ordered Ba₀.₅Ca₀.₅RuO₄ [R-3], V_O⁰ center (3-fold site), simulation box of 36 atoms by DFT (PBEsol) (remark: doubtful) -> net spin magnetisation per cell 8 Bohr magnetons, largest single-site spin moment (m_max) 0.912 Bohr magnetons
PtPdAgAl [P4mm], Cd_Al center, 1/8 substitution by DFT (r2SCAN) -> electronic density of states near the Fermi level (within about 0.4 eV) 0.256 states/eV per atom
TiCrIr₆ [P4/mmm], Cr_Ti⁰ center, simulation box of 32 atoms by DFT (r2SCAN) -> electronic density of states near the Fermi level (within about 0.4 eV) 0.731 states/eV per atom, DOS spin polarization near EF 28.73 %, net spin magnetisation per cell 6.025 Bohr magnetons, largest single-site spin moment (m_max) 2.356 Bohr magnetons
FeRh2Se4 [P-1], Cu substituting for Fe, 1 in 4 by DFT (r2SCAN) -> electronic density of states near the Fermi level (within about 0.4 eV) 0.391 states/eV per atom, DOS spin polarization near EF -4.76 %, net spin magnetisation per cell 3.567 Bohr magnetons, largest single-site spin moment (m_max) 3.303 Bohr magnetons
GaSe, nanosheet by HSEsol -> ionization energy 6.1 eV
Pd2AuSi4 [R-3m], (11-20) surface, 9.7 Å film by r2SCAN+SOC -> work function φ 4.6 eV
HfTiZnGa [I-4m2] by r2SCAN+D3(BJ)+SOC -> electronic density of states near the Fermi level (within about 0.4 eV) 0.702 states/eV per atom
CaLa₂Ag₆ [P6/mmm], (10-10) slab, 21.4 Å slab by hybrid DFT (HSE06) (remark: doubtful: it includes the strain energy of another functional's geometry) -> surface energy per unit area 0.9 J/m2
Ba₃HfFe₂O₉ [P-3m1], V_O⁰ center (next to 2 Fe), simulation box of 30 atoms by DFT (r2SCAN) -> net spin magnetisation per cell 18 Bohr magnetons, largest single-site spin moment (m_max) 3.769 Bohr magnetons
ordered ReS₀.₅Te₁.₅ [P-1] by HSE06+D3(BJ) -> calculated maximum gap around the Fermi energy 0.481 eV, calculated occupied-unoccupied gap 0.481 eV
BaLaNO [Pca21], neutral La vacancy, 32-atom cell by hybrid DFT (HSE06) -> calculated maximum gap around the Fermi energy 1.086 eV, calculated occupied-unoccupied gap 1.086 eV, net spin magnetisation per cell 3 Bohr magnetons, largest single-site spin moment (m_max) 0.783 Bohr magnetons
PtZn₃ [C2/m], Pt_Zn⁰ center (site 3 of 3), simulation box of 32 atoms by DFT (PBEsol) -> electronic density of states near the Fermi level (within about 0.4 eV) 0.314 states/eV per atom
Zr2S3 [C2/m], (010) surface, 16.1 Å film by hybrid DFT (HSE06) -> calculated band gap Eg 0.0 eV
SrZn₂ [P6₃/mmc], Mg_Zn center (6-fold site), 1/24 substitution by DFT (PBEsol) -> substitution energy 0.4 eV
TeSe2, Po substituting for Te in a sheet, 1 in 12 by DFT (PBEsol) (remark: doubtful) -> ionization energy 5.3 eV
Pt2Sn3 [P63/mmc], V substituting for Sn (6-fold site), 16.7% V by PBEsol+DMFT -> largest persistent d-electron local moment in the paramagnet 2.217 Bohr magnetons, maximum equal-time d-shell moment 2.765 Bohr magnetons